First-principles data

Compound & Space group & Case & experimental value & Method & Remark & Result \\
\hline
monoclinic ordered PtS$_{0.5}$SeTe$_{0.5}$ & Cm & neutral Te$_{Pt}$ defect (next to 1 S, 3 Se and 2 Te), 36-site supercell & - & PBEsol & - & density of states within about 0.4 eV of the Fermi level 0.297 states/eV per atom \\
rhombohedral SnPbSSe(11$\bar{2}$0) & R3m & 8.4 Å slab & - & vdW-DF-cx & - & ionization potential 4.55 eV \\
ThTi2O6 & C2/m & (010) surface, 3.8 Å film & - & PBEsol & - & electron affinity 3.68 eV \\
monoclinic VWTa$_2$O$_8$ & P2/m & - & - & LDA & - & formation energy -2.71 eV/atom \\
tetragonal MnCoKAs$_2$(100) & I$\bar{4}$m2 & 7.6 Å slab & - & PW91 & doubtful: it includes the strain energy of another functional's geometry & surface energy 0.86 J/m2 \\
monoclinic ordered PtSSe$_{0.5}$Te$_{0.5}$ & Pm & - & - & r²SCAN & - & density of states within about 0.4 eV of the Fermi level 0.206 states/eV per atom \\
Zr$_2$HfSeS$_5$ & - & sheet & - & PBEsol & - & formation energy -1.55 eV/atom \\
orthorhombic ordered Na$_{0.5}$Li$_{0.5}$AgCl$_2$ & Pmm2 & Ca$_{Li}$ defect, substituted fraction x = 1/4 & - & PBEsol & - & substitution energy -0.50 eV \\
ordered Pb$_3$Sn$_{0.5}$Ge$_{0.5}$I$_8$ & - & sheet & - & PBEsol & - & formation energy -0.78 eV/atom \\
tetragonal ScYN$_2$(100) & P4/nmm & 10.1 Å slab & - & PBE & - & ionization potential 3.01 eV \\
Al$_2$CuAg$_2$ & - & (001) film, film thickness ca. 9 Å, Miller indices {110} in the underlying tetragonal lattice, Pt substitution at the outermost Ag positions & - & optB88-vdW & - & computed band gap 0.00 eV \\
Pr2O3 & P-3m1 & - & formation enthalpy = -1823.4 kJ/mol (hexagonal, 298 K) & SevenNet-l3i5 (machine-learned potential) & - & formation energy -3.30 eV/atom \\
cubic ZnIrHfCa(110) & F$\bar{4}$3m & 9.4 Å slab & - & PBEsol & - & mean distance to the nearest neighbour 2.698 Å; distance between the film's outermost nuclei 8.801 Å; shortest distance between two atoms 2.609 Å \\
GaAlNP & P3m1 & (11-20) surface, 5.3 Å film & - & PBEsol & - & ionization potential 5.43 eV \\
SnSi5C4Ge2 & P3m1 & Bi substituting for Si (site 4 of 5), 1 in 15 & - & PBEsol & doubtful & lattice constant c 17.34 Å \\
trigonal MoTiS$_3$Te & P3m1 & neutral Vac$_{S}$ defect (site 2 of 3), 24-site supercell & - & PBE+D3(BJ) & doubtful & net spin moment of the cell 0.002 μB \\